Task: estimate the HSE06 result for an O vacancy defect neighboring a Ba atom occupying a Hf lattice site (Vac_O–Ba_Hf) in m-HfO2 (O site with 3 Hf ligands, mean bond length 2.08 Å, net spin moment 1 μB when the charge is +1 and 0 μB when it is 0) (remark: one charge is never the lowest (negative U); the host also self-traps holes; from an extrapolated curve; such barriers missed their lab check, and real ones can be far lower).
Answer: height of the crossing point above the initial-state minimum in the configuration coordinate diagram, hole capture at q = 0 0.03 eV and Marcus barrier for valence-band hole capture by the 0 charge state 0.06 eV

Task: estimate the DD-PBE0 on HSE06 geometries result for Hf on Ga's site in zinc-blende GaAs (F-43m) (charge 0, spin 1/2, about D2 symmetry, nucleus: As with 4 Ga at 2.45 to 2.46 Å, 6.2 Å from the atom with the most spin, mean of 4 alike) (remark: the isotropic part lacks core polarization).
Answer: Fermi contact hyperfine constant of ⁷⁵As 7.88 MHz and ⁷⁵As anisotropic hyperfine constant b (A∥ = a + 2b) 0.60 MHz

Q: What does HSE06-D3(BJ)//r2SCAN+rVV10 give for the reaction O-GaCl2* + H2O → O-GaCl(OH)* + HCl (co-reactant's ligand exchange; following O-H* + GaCl3 → O-GaCl2* + HCl; the grafted Ga is bonded to one O and two OH of the surface) on hydroxylated β-Ga2O3(010) with 5.8 terminal and 5.8 bridging OH/nm² (A = 1.37 nm² per surface cell) (remark: r2SCAN+rVV10 missed its lab check on barriers; the barrier may be largely the molecule's release from another site; the saddle may be that of another motion)?
A: The energy barrier measured from the adsorbed state is 1.25 eV, the ETS relative to separated reactants is 0.46 eV and the reverse activation energy from the adsorbed products is 0.56 eV.

Task: estimate the r2SCAN result for an O atom (bonded to 1 In and 2 Ga; 3.19 Å from the defect) at an O vacancy (charge 0; the missing O was bonded to 3 Ga; nearest metals Ga at 1.5 Å, Ga at 1.7 Å, Ga at 1.9 Å, Ga at 3.6 Å and Ga at 3.6 Å) in a-InGaO (In:Ga = 1:5) (remark: such values missed their lab check; a learned potential made the glass).
Answer: C_Q(¹⁷O) 5.27 MHz and EFG asymmetry parameter η 0.63